Computed values

Q: What does r2SCAN + Landauer transport give for the (1 1 2̄ 10)[11̄00] STGB in hcp Ru (remark: this method missed its lab check; may not be converged)?
A: The specific resistance is 0.753 fΩ m², the mean electron reflectivity is 56.7 % and the Landauer conductance divided by cross-sectional area is 0.7527 ×10¹⁵ S/m².

Q: What does r2SCAN + Landauer transport give for the Σ61 (11 1 0)[001] symmetric tilt grain boundary in bcc W (remark: this method missed its lab check; may not be converged)?
A: The specific resistance is 0.470 fΩ m², the mean electron reflectivity is 29.3 % and the Landauer conductance divided by cross-sectional area is 0.6236 ×10¹⁵ S/m².

Task: estimate the LAK + Landauer transport result for the Σ37 (750)[001] symmetric tilt grain boundary in fcc Cu (remark: the same calculation in r2SCAN missed its lab check).
Answer: specific resistance 0.0964 fΩ m², mean electron reflectivity 10.1 % and Landauer conductance divided by cross-sectional area 1.048 ×10¹⁵ S/m²

Q: What does PBEsol + Landauer transport give for the Σ53 (6-41)[11-2] symmetric tilt grain boundary in CsCl-type RuAl (remark: the same calculation in r2SCAN missed its lab check on pure metals' clean boundaries)?
A: The specific resistance is 1.10 fΩ m², the mean electron reflectivity is 59.9 % and the Landauer conductance divided by cross-sectional area is 0.5457 ×10¹⁵ S/m².

Q: What does PBEsol+SOC + Landauer transport give for the fcc Ir(111)/Cl/fcc Ir(111) junction with 3.5 Cl atoms per nm² (bottom-up stacking order, aligned close-packed rows, the two electrodes twinned with respect to each other) (remark: the same calculation in r2SCAN missed its lab check on sharp joins of pure metals; an idealized interface)?
A: The specific resistance is 0.652 fΩ m², the mean electron reflectivity is 54.1 % and the Landauer conductance divided by cross-sectional area is 0.8305 ×10¹⁵ S/m².

Task: estimate the r2SCAN + Landauer transport result for the antiphase boundary on (3 1 0) with displacement vector 1/2[1 -1 1] in CsCl-type NiAl (remark: this method missed its lab check on pure metals' clean boundaries).
Answer: specific resistance 0.305 fΩ m², mean electron reflectivity 23.3 % and Landauer conductance divided by cross-sectional area 0.7664 ×10¹⁵ S/m²

Q: What does LAK + Landauer transport give for the C11b MoSi₂(110)/C11b MoSi₂(110) interface containing 7.1 × 10¹⁴ H atoms/cm² (stack order bottom → top, close-packed rows ∥) (remark: the same calculation in r2SCAN missed its lab check on sharp joins of pure metals; an idealized interface; sensitive to the cell, as the crystal has few channels; a lower structure may exist)?
A: The specific resistance is 14.8 fΩ m², the mean electron reflectivity is 60.7 % and the Landauer conductance divided by cross-sectional area is 0.04097 ×10¹⁵ S/m².

Q: What does PBEsol+SOC + Landauer transport give for the Σ3(552)/(112)[11̄0] asymmetric tilt GB in bcc Ta (remark: the same calculation in r2SCAN missed its lab check; may depend on the cell's size)?
A: The specific resistance is 1.09 fΩ m², the mean probability of electron backscattering into the (552) grain for incidence from that grain is 65.5 %, the mean probability of electron backscattering into the (112) grain for incidence from that grain is 65.9 % and the Landauer conductance divided by cross-sectional area is 0.6027 ×10¹⁵ S/m².

Task: estimate the r2SCAN + Landauer transport result for the Σ19 (331)[1-10] symmetric tilt grain boundary in CsCl-type IrAl (remark: this method missed its lab check on pure metals' clean boundaries; may not be converged).
Answer: specific resistance 8.20 fΩ m², mean electron reflectivity 71.8 % and Landauer conductance divided by cross-sectional area 0.08747 ×10¹⁵ S/m²

Task: estimate the PBEsol+SOC + Landauer transport result for the (321) TB in C11b WSi₂ (remark: the same calculation in r2SCAN missed its lab check on pure metals' clean boundaries; sensitive to the cell, as the crystal has few channels).
Answer: specific resistance 23.3 fΩ m², mean electron reflectivity 76.0 % and Landauer conductance divided by cross-sectional area 0.03259 ×10¹⁵ S/m²

Task: estimate the r2SCAN + Landauer transport result for the asymmetric 88° grain boundary (0 -1 1)/(2 3 -1) in δ-Ni2Si (remark: this method missed its lab check on pure metals' clean boundaries).
Answer: specific resistance 1.73 fΩ m², mean probability of electron backscattering into the (0 1̄ 1) grain for incidence from that grain 51.8 %, mean probability of electron backscattering into the (2 3 1̄) grain for incidence from that grain 53.8 % and Landauer conductance divided by cross-sectional area 0.3055 ×10¹⁵ S/m²

Task: estimate the r2SCAN + Landauer transport result for the Σ99 (557)[1-10] symmetric tilt grain boundary in fcc Rh (remark: this method missed its lab check; may not be converged).
Answer: specific resistance 0.332 fΩ m², mean electron reflectivity 42.6 % and Landauer conductance divided by cross-sectional area 1.283 ×10¹⁵ S/m²